{"formula": "Ba2MgGe2O7", "sg": "P-421m", "case": "holes", "xc": "HSE06 + SOC", "remark": "The holes are so heavy that they may hop rather than move in bands, which the calculation assumes", "Seebeck coefficient at 600 K and a carrier concentration of 1e+18 cm⁻³ [μV K⁻¹]": 841, "Seebeck coefficient at 600 K and a carrier concentration of 1e+19 cm⁻³ [μV K⁻¹]": 643, "Seebeck coefficient at 600 K and a carrier concentration of 1e+20 cm⁻³ [μV K⁻¹]": 444, "Seebeck coefficient at 600 K and a carrier concentration of 1e+21 cm⁻³ [μV K⁻¹]": 246}
{"formula": "BaMg2(PO4)2", "sg": "No. 148", "xc": "r²SCAN", "square root of the c-axis mean-square displacement (MSD) of O at 298 K [Å]": 0.090, "rms displacement of O perpendicular to c at 298 K [Å]": 0.078}